Calculated properties

Crystal; Space group; Theory; Shear modulus of elasticity [GPa]; E [GPa]
SrIr2As2; P3221; r²SCAN+rVV10; 38; 103